Computed values

crystal  symmetry  method  formation enthalpy [eV atom⁻¹]
CsYNiCl$_{6}$  P312, no. 149  r²SCAN+U+rVV10  -2.01
La2Ir4CuSb3  P-4m2  DFT (r2SCAN)  -0.68
CaLaMg$_{4}$Ir$_{2}$  Amm2, no. 38  DFT (r2SCAN)  -0.43
Na$_{6}$ZnO$_{4}$  P6$_{3}$mc, no. 186  DFT (r2SCAN)  -1.46
Cs2ZrI4Br2  C2/m  r²SCAN+rVV10  -1.60
CrIr  Pmma, no. 51  DFT (r2SCAN)  -0.25
TaNb$_{2}$As  I$\bar{4}$, no. 82  DFT (r2SCAN)  -0.46
Ca6Mg2P  Fm-3m  DFT (r2SCAN)  -0.34
PtGe4  P4/nbm  DFT (r2SCAN)  0.02
Sr$_{3}$B$_{6}$O$_{11}$(OH)$_{2}$  P$\bar{1}$, no. 2  DFT (r2SCAN)  -2.71
Sc$_{3}$Zr$_{3}$MnAs$_{2}$  P$\bar{6}$2m, no. 189  DFT (r2SCAN)  -0.70
Cs4RbK3Br8  R-3m  r²SCAN+rVV10  -1.99
Ba2Zn5In  Cmcm  DFT (r2SCAN)  -0.23
Ca$_{4}$Pt$_{3}$Au  Pmm2, no. 25  DFT (r2SCAN)  -0.94
Na$_{4}$CuMo$_{3}$O$_{12}$  P$\bar{1}$, no. 2  DFT (r2SCAN)  -2.06
ordered YGa$_{1.5}$Al$_{1.5}$  Pmmm, no. 47  DFT (r2SCAN)  -0.48